Bi substituting for Ge in Hf2GeSb (P63/mmc) (1 in 8) was studied in HSE06, where its substitution energy equals 1.47 eV.

orthorhombic I1 O2 Pb1 Sb1 (Cmcm) was studied in BEEF-vdW (remark: doubtful: it includes the strain energy of another functional's geometry), where its formation energy equals -1.24 eV/atom.

Within HSE06, a titanium substitutional on vanadium (Ti$_\text{V}$) (6-fold site) in monoclinic B4 Mo3 V3 (C2) (site fraction 1/9) (remark: doubtful: it includes the strain energy of another functional's geometry) is found to have a substitution energy of -0.25 eV.

Sn substituting for Co in C15 NbCo2 (Fd-3m) (1 in 16) was studied in LDA, where its density of states within about 0.4 eV of the Fermi level equals 1.484 states/eV per atom.

Pt5Cu7 (C2/m) was studied in PBEsol, where its density of states within about 0.4 eV of the Fermi level equals 0.688 states/eV per atom, its shear modulus (Hill average) equals 64.13 GPa, its Young's modulus (Hill average) equals 174.9 GPa, its Poisson's ratio (Hill average) equals 0.364, its longitudinal speed of sound in a polycrystal equals 4.459 km/s and its transverse speed of sound in a polycrystal equals 2.063 km/s.

monoclinic Ag2 Cr1 Cs2 Te4 (C2/m) was studied in AM05, where its net magnetic moment equals 0.31 μB/atom.

Within HSE06, neutral nitrogen in an interstitial position (N$_\text{i}$) in tetragonal In2 Pd1 (I4/mcm) (24 atoms/cell) is found to have a density of states within about 0.4 eV of the Fermi level of 0.328 states/eV per atom.

A thallium substitutional on cadmium (TlCd) (site 4 of 4) in monoclinic Cd4 S1 Se7 Zn4 (Pm) (site fraction 1/8) was studied in r2SCAN (remark: doubtful), where its net spin moment of the cell equals 0.333 μB and its largest spin moment on one atom equals 0.067 μB.